DFT results

gas-phase dissociation Rh(CNMe) → Rh + CNMe, CNMe: methyl isocyanide by B2GP-PLYP-D3(BJ)//ωB97X-D3(BJ) (remark: not checked against measurements; a ground state's spin is unsure; an atom's spin-orbit lowering may be too small) => ΔE_diss(0 K) 2.31 eV
amorphous Al2O3 with 7.2 OH per nm², C atom (bonded to 2 H, N and C; one of 2 alike) of intact adsorbed SiH3(NEt2), coverage 0.90 per nm² by PBEsol ΔSCF on r2SCAN+rVV10 geometries (remark: not checked against measurements; one small patch, and a learned potential made the glass; the surface is metastable, as it has a lower form) => core-level C 1s binding-energy shift (relative to C bonded to 2 H, N and C in gaseous SiH3(NEt2)) -0.31 eV
C-adsorbed IrSi(011) (Si termination, axis order b < a < c), slab cell with a surface area of 1.57 nm² by rev-vdW-DF2 (remark: the surface itself rearranges; lies above a mixture of thinner and denser layers in rev-vdW-DF2) => electron work function at a surface coverage of 7.6 nm⁻² 4.80 eV, Bader net charge per adsorbed species (mean) at 7.6/nm² -1.33 e
gaseous TaO(NH2)2, name: diamidooxotantalum by binary-encounter-Bethe (BEB) theory on Hartree-Fock orbitals with an ωB97M-V threshold (remark: not checked against measurements; Hartree-Fock's electronic state may differ from DFT's) => electron-impact total ionization cross section (TICS) at 8 eV 0.0545 Å², electron-impact total ionization cross section (TICS) at 10 eV 0.330 Å², electron-impact total ionization cross section (TICS) at 12 eV 0.667 Å², electron-impact total ionization cross section (TICS) at 15 eV 1.87 Å², electron-impact total ionization cross section (TICS) at 20 eV 4.12 Å², electron-impact total ionization cross section (TICS) at 30 eV 7.33 Å²
a-TiO2 slab with 4.1 surface OH per nm², reaction OH* + BuSH → SBu* + H2O (BuSH = butanethiol), cell footprint 1.46 nm², gas pressure set to 10 Pa by transition-state theory on ωB97M-V//r2SCAN+rVV10 (remark: r2SCAN+rVV10 missed its lab check on sticking probabilities; one patch of a glass that a learned potential made) => log₁₀ of the net reaction rate per surface site (s⁻¹) at 150 °C, side reactions ignored 1.3, log₁₀ of the net reaction rate per surface site (s⁻¹) at 250 °C, side reactions ignored 1.5, log₁₀ of the net reaction rate per surface site (s⁻¹) at 350 °C, side reactions ignored 1.6, log₁₀ of the net reaction rate per surface site (s⁻¹) at 450 °C, side reactions ignored 1.6
fourth transition state in the aqueous cleavage of the Si-O bond of Si(OSiH3)F2-OSiH3 (a cluster model of SiO2) by H2PO4⁻, 3 further explicit waters, etchant at 1 mol/L, associative path; at this point: H transfer by ωB97M-V/SMD//B3LYP-D4 => Si–O(leaving group) Wiberg bond index 0.38, central Si atomic charge (IAO) 1.89 e, leaving O atom charge (IAO) -0.84 e
the gas-phase dissociative electron attachment e⁻ + (CF3)2CHOH → CF3CH(CF2)OH + F⁻, parent molecule: hexafluoroisopropanol by CCSD(T)//ωB97X-D3(BJ) (remark: not checked against measurements) => thermodynamic threshold (T = 0 K) 2.00 eV
baddeleyite-type HfO2, interstitial W (W_i) by DD-RSH-CAM => nearest-neighbour distance dNN of W (neighbour: O), charge 0 2.09 Å
the sixth intermediate in the aqueous cleavage of the Si-O bond of SiF3-OSi(NH2)3 (a cluster model of silicon oxynitride) by HF2⁻, 3 further explicit waters, etchant at 1 mol/L, associative path; at this point: adduct by ωB97M-V/SMD//B3LYP-D4 => Si–O(leaving group) Wiberg bond index 0.39, central Si atomic charge (IAO) 2.00 e, leaving O atom charge (IAO) -0.84 e
pristine Ru(0001), bis(ethylcyclopentadienyl)ruthenium adsorbed on a full inhibitor layer of chlorotrimethylsilane (bound by SiMe3Cl → SiC3H8Cl* + ½ H2; 1.9 per nm²), less one molecule per cell,, in-plane cell area 1.57 nm² by transition-state theory on rev-vdW-DF2//r2SCAN+rVV10 (remark: not checked against measurements; the inhibitors move aside, over an unknown barrier; the reference layer relaxed to a lower form; with estimated vibrations) => activation energy of non-dissociative desorption at 250 °C (Arrhenius) 1.61 eV, log10 k_des (k_des in s⁻¹) for desorption of the intact molecule at 150 °C -0.8, log10 k_des (k_des in s⁻¹) for desorption of the intact molecule at 250 °C 3.0, log10 k_des (k_des in s⁻¹) for desorption of the intact molecule at 350 °C 5.4
bare W(110) surface, C atom (in C5H16NSi2; bonded to 3 H and Si; one of 5 alike) of reacted SiMe3(NHSiMe3) (split into C5H16NSi2 (on W) and CH3 (on W)), adsorbate coverage of 0.88 per nm² by PBEsol ΔSCF on r2SCAN+rVV10 geometries (remark: its lab check passed, but had no case like this; other products may be lower) => C 1s XPS peak position on a Fermi-referenced binding-energy scale calibrated with one measured line 283.92 eV
low-density a-InGaZnO4 model with ρ = 4.75 g·cm⁻³, Ga atom (neighbours O at 1.82, 1.83, 1.83 and 1.84 Å; nearest metal Zn at 2.73 Å), quenched structure 3, no defects by LAK ΔSCF on r2SCAN geometries (remark: not checked against measurements; a learned potential made the glass) => Ga 2p BE shift vs. mean Ga BE of the defect-free film -0.35 eV